Calculated properties

When alpha-quartz SiO2 (+3% [0001] uniaxial strain) is calculated with PBE0@PBE, the calculated band gap is 8.19 eV. As measured, unstrained SiO2 (quartz, P3121) has a band gap of 9.0 eV (approximate).

We ran r2SCAN on KBiRu2O6 (Imm2) and found that its calculated band gap is 0.00 eV.